First-principles data

orthorhombic AsRhSe in Pbca, No. 61 was studied in r2SCAN+rVV10, where its E<sub>f</sub> equals -0.67 eV atom⁻¹.